Sc<sub>3</sub>Y<sub>3</sub>MgSe<sub>8</sub> [R-3m], neutral C interstitial (C<sub>i</sub>), pure-element reservoirs, 30-atom supercell | r2SCAN | energy of formation: 2.74 eV
Mo<sub>3</sub>TiSe<sub>8</sub> [P-6m2], neutral interstitial Ti (Ti<sub>i</sub>), pure-element reservoirs, 36-atom supercell | PET-OMAD-S (machine-learned potential) (remark: doubtful: it includes the strain energy of another functional's geometry) | energy of formation: -1.27 eV
BaSrTe2 [R3m], neutral Ba-on-Sr antisite, 28-atom cell, from the pure elements | HSE06 (remark: doubtful: it includes the strain energy of another functional's geometry) | energy of formation: -0.14 eV
Hf2Zr2TaSe10 [P-3m1], neutral Hf interstitial, 45-atom cell, from the pure elements | HSE06+D3(BJ) (remark: doubtful: it includes the strain energy of another functional's geometry) | energy of formation: -0.74 eV
Zn<sub>5</sub>CdTe<sub>6</sub> [P3m1], neutral missing Te atom (v<sub>Te</sub>) (site 5 of 6), pure-element reservoirs, 36-atom supercell | BEEF-vdW (remark: doubtful: it includes the strain energy of another functional's geometry) | energy of formation: 2.51 eV
Ti2Cl3I3 [Amm2], neutral Cl-on-I antisite (site 1 of 2), 32-atom cell, from the pure elements | BEEF-vdW (remark: doubtful: it includes the strain energy of another functional's geometry) | energy of formation: -1.05 eV
Al<sub>4</sub>CuNi<sub>2</sub>Ir [Pmm2], neutral missing Ni atom (v<sub>Ni</sub>) (site 2 of 4), pure-element reservoirs, 32-atom supercell | PET-OMat-S (machine-learned potential) | energy of formation: 1.03 eV
TlLaSe<sub>2</sub> [R-3m], neutral Se on the Tl site (Se<sub>Tl</sub>), pure-element reservoirs, 28-atom supercell | MACE-MPA-0 (machine-learned potential) | energy of formation: 3.29 eV
Pd<sub>13</sub>Pt<sub>3</sub> [Amm2], neutral missing Pd atom (v<sub>Pd</sub>) (site 6 of 7), supercell size: 32 atoms, chemical potential limit: Pt-rich | PBEsol | energy of formation: 1.27 eV
Ga<sub>4</sub>Zn<sub>7</sub>Ag [P-3m1], neutral missing Ga atom (v<sub>Ga</sub>) (site 2 of 2), pure-element reservoirs, 48-atom supercell | r2SCAN (remark: doubtful: the cell may not be fully relaxed) | energy of formation: 0.17 eV
Cu<sub>5</sub>Si<sub>2</sub>S<sub>7</sub> [C2], neutral N interstitial (N<sub>i</sub>), pure-element reservoirs, 28-atom supercell | LDA (remark: doubtful: it includes the strain energy of another functional's geometry) | energy of formation: 1.30 eV
Au6Ag5Ge [Immm], neutral Ag vacancy (site 2 of 3), 36-atom cell, from the pure elements | PBEsol | energy of formation: 0.58 eV